r²SCAN predicts that monoclinic La8PdAl2 (C2/m) has an elastic tensor component C11 of 47.6 GPa, an elastic tensor component C12 of 31.5 GPa, an elastic tensor component C13 of 25.2 GPa, an elastic tensor component C22 of 66.3 GPa, an elastic tensor component C23 of 36.3 GPa and an elastic tensor component C33 of 58.6 GPa.
r²SCAN gives tetragonal Rh4IrIn5 (P4/mmm) a ⟨q_Bader⟩(Rh) of -0.69 e, a ⟨q_Bader⟩(Ir) of -0.93 e and a ⟨q_Bader⟩(In) of 0.74 e.
r²SCAN+rVV10 gives rhombohedral KNpTe2 (R-3m) a distance to the convex hull of 0.0 meV per atom, a cohesive energy of the solid of 4.15 eV atom⁻¹, a ρ of 5.99 g cm⁻³ and a formation energy with SOC of -1.378 eV atom⁻¹.
r²SCAN+rVV10 predicts that triclinic C20H16Br2CuN8S2 (P-1) has an opposite-spin valence band edge below the VBM of 0.35 eV and a spin splitting between the conduction band edges of 1.62 eV.
r²SCAN+rVV10 shifted to the HSE06 gap predicts that orthorhombic Sr5As2OSe (Cmc2_1) has a refractive index na at 589 nm of 2.76, a refractive index at 589 nm for light polarized along b of 2.88 and a refractive index nc at 589 nm of 3.01.
r²SCAN gives orthorhombic YAu4Ge2 (Cmmm) a bulk resistivity times mean free path along the axis where the product is largest of 15.5 ×10⁻¹⁶ Ω m².
HSE06 gives LiMnVF6 (P42nm) a largest absolute integrated magnetization in any Mn atomic sphere of 4.25 Bohr magnetons and a largest absolute integrated magnetization in any V atomic sphere of 1.54 Bohr magnetons.
r²SCAN gives orthorhombic Ti5Bi (Cmmm) a largest local spin moment inside an integration sphere of 1.24 Bohr magnetons.